DFT results

1. Rh<sub>5</sub>Co (P4/mmm): r2SCAN meta-GGA Co–Rh nearest-neighbor distance 2.58 Å, Rh–Rh nearest-neighbor distance 2.68 Å
2. RaAl2S4 (Cccm): r²SCAN+rVV10 Al–S nearest-neighbor distance 2.24 Å, Ra–S nearest-neighbor distance 3.33 Å
3. Na<sub>2</sub>KCsTe<sub>2</sub> (P4mm): r²SCAN+rVV10 Na–Te nearest-neighbor distance 3.13 Å, Cs–Te nearest-neighbor distance 3.71 Å, K–Te nearest-neighbor distance 3.74 Å
4. Ga<sub>2</sub>Pt<sub>3</sub>Y (P6/mmm): r2SCAN meta-GGA Pt–Ga nearest-neighbor distance 2.55 Å, Y–Ga nearest-neighbor distance 3.18 Å
5. Sc2FeAl4Si2 (I4/mmm): r2SCAN meta-GGA Fe–Al nearest-neighbor distance 2.39 Å, Al–Si nearest-neighbor distance 2.71 Å, Sc–Si nearest-neighbor distance 2.75 Å
6. InZn<sub>2</sub>Ni (Cmcm): r2SCAN meta-GGA Ni–Zn nearest-neighbor distance 2.48 Å, Ni–In nearest-neighbor distance 2.58 Å
7. Sn<sub>2</sub>Pt<sub>2</sub>Sc (P2<sub>1</sub>/m): r2SCAN meta-GGA Sc–Pt nearest-neighbor distance 2.60 Å, Pt–Sn nearest-neighbor distance 2.70 Å
8. Ga<sub>4</sub>In<sub>3</sub>Mg<sub>2</sub> (P-1): r2SCAN meta-GGA Ga–Ga nearest-neighbor distance 2.62 Å, In–Ga nearest-neighbor distance 2.79 Å, Mg–Ga nearest-neighbor distance 2.80 Å